short-circuited Mo(110)/wurtzite Al0.67Sc0.33N(0001)/Mo(110) capacitor, 8 cation planes thick, ordered alloy with zigzag chains of the rarer cation, bcc Mo strained to fit the film, abrupt single-domain model, with 2/3 N added for each outermost cation at its top interface, polarized toward the top interface by TASK on r2SCAN+rVV10 geometries (remark: not checked against measurements) => top-interface CBO shift from the stoichiometric-interface value 0.23 eV
(001)-oriented polar orthorhombic Hf0.5Zr0.5O2 (space group Pca2_1) between short-circuited (110)-oriented tungsten electrodes, 8 cation planes thick, ordered alloy, bcc W strained to fit the film, abrupt single-domain model, polarization counted from cubic fluorite, with Ti in place of all the outermost cations at its top interface, polarized toward the top interface by RPBE on r2SCAN+rVV10 geometries (remark: not checked against measurements) => top-interface CBO shift from the stoichiometric-interface value 0.07 eV
wurtzite Al0.67Sc0.33N(0001) film sandwiched between Ti-terminated TiN(111) electrodes under short-circuit conditions, 8 cation planes thick, ordered alloy with zigzag chains of the rarer cation, rock-salt TiN strained to fit the film, abrupt single-domain model, with 1/3 N removed for each outermost cation at its top interface, polarized away from the top interface by r2SCAN+rVV10 (remark: not checked against measurements; the electrode is strained by up to 5.6%) => top-interface CBO shift from the stoichiometric-interface value -0.31 eV
a shorted capacitor of wurtzite Al0.67Sc0.33N (0001) between Pt(111) electrodes, 8 cation planes thick, ordered alloy with zigzag chains of the rarer cation, fcc Pt strained to fit the film, abrupt single-domain model, with 1/3 N removed and 1/3 O added for each outermost cation at its top interface, polarized away from the top interface by TASK on r2SCAN+rVV10 geometries (remark: not checked against measurements) => top-interface CBO shift from the stoichiometric-interface value 0.14 eV